Simulation summary

hydroxylated m-HfO2(001) surface at a bridging OH coverage of 7.6 nm⁻², band of the bend of OH bonded to two Hf (the 2nd highest in wavenumber of 3 such; 3 modes per cell) at the reacting site after the step O-H* + O-MoO2Cl* → (O)2MoO2* + HCl (earlier: MoO2Cl2 binds at O-H and loses Cl as HCl), simulation cell of 1.1 nm²; r²SCAN+rVV10 (remark: the product may have lower forms); relative contribution of the named vibration to the band: 76 %
[Au(C2H4NO2)(H2O)] = [Au(C2H4NO2)(OH)]⁻ + H⁺ in aqueous solution, ligand, in any protonation state: glycinate; ωB97M-V/C-PCM//B3LYP-D4 with no outer waters and a literature proton hydration energy (remark: the same calculation in ωB97M-V/SMD missed its lab check); acidity constant pK_a at 25 °C: 3.7